monoclinic ZrO2, As_{O}, O site with Zr coordination number 3 and average bond distance 2.09 Å, supercell moment 1 μB for charge +2, 0 μB for charge +1 by HISS (remark: it has rearranged away from the named sites; one charge is never the lowest (negative U); the host also self-traps holes; such values missed their lab check) => PL FWHM (0 K, hole capture, initial charge +1) 0.41 eV
wurtzite AlN, Os_{Al}, spin-polarized, total moment 2 μB at charge state +3 and 1 μB at charge state +2 by DD-r2SCAN (remark: such values missed their lab check) => luminescence band width at 0 K for capture of an electron by the defect with charge +3 0.47 eV
monoclinic HfO2 in P2_1/c, monoclinic, V_{O}-Ba_{Hf} pair, O site with Hf coordination number 3 and average bond distance 2.08 Å, supercell moment 0 μB for charge 0, 1 μB for charge -1 by DFT (r2SCAN) (remark: the host also self-traps holes; such values missed their lab check) => PL FWHM (0 K, hole capture, initial charge -1) 0.49 eV
wurtzite GaN in P6_3mc, hexagonal, Fe_{Ga}-B_{Ga} pair, spin-polarized, total moment 5 μB at charge state 0 and 4 μB at charge state -1 by hybrid DFT (HSE06) (remark: such values missed their lab check) => PL FWHM (0 K, hole capture, initial charge -1) 0.45 eV